Calculated properties

| compound | symmetry | case | theory | result | experiment |
|---|---|---|---|---|---|
| Sn2SiO6 | C2/c | - | r2SCAN | ρ 3.88 g/cm³; energy relative to competing phases 261 meV per atom; cohesive energy of the solid 5.13 eV atom⁻¹ | - |
| Cr$_{2}$UO$_{6}$ | No. 162 | - | r2SCAN+rVV10 | ρ 7.34 g/cm³; energy relative to competing phases -20 meV per atom; cohesive energy of the solid 6.26 eV atom⁻¹ | Cr2UO6 (phase not stated): density 7.31 g/cm³ (calculated from X-ray cell, powder X-ray diffraction) |
| Bi3AsS6 | P-1 | no spin | r2SCAN+rVV10 | ρ 5.76 g/cm³; cohesive energy of the solid 3.26 eV atom⁻¹ | - |
| Ta$_{2}$W$_{3}$Mo$_{4}$ | No. 164 | - | r2SCAN | ρ 14.80 g/cm³; energy relative to competing phases 61 meV per atom; cohesive energy of the solid 7.00 eV atom⁻¹; N(E$_{F}$) 0.42 per eV per atom | - |
| Cd$_{8}$Zn$_{23}$MnTe$_{32}$ | No. 111 | - | r2SCAN+rVV10 | ρ 5.71 g/cm³; energy relative to competing phases 12 meV per atom; cohesive energy of the solid 2.60 eV atom⁻¹ | - |
| FeSn$_{23}$Ge$_{8}$Te$_{32}$ | No. 8 | - | r2SCAN+rVV10 | ρ 6.28 g/cm³; energy relative to competing phases 33 meV per atom; cohesive energy of the solid 3.27 eV atom⁻¹; N(E$_{F}$) 0.00 per eV per atom | - |
| Gd$_{2}$CoGa$_{4}$Ge$_{2}$ | No. 139 | - | r2SCAN | ρ 7.88 g/cm³; energy relative to competing phases -16 meV per atom; cohesive energy of the solid 4.12 eV atom⁻¹; N(E$_{F}$) 0.24 per eV per atom | - |
| Cu$_{7}$HgIn$_{8}$Te$_{16}$ | No. 82 | - | HSEsol | ρ 6.17 g/cm³; energy relative to competing phases 34 meV per atom | - |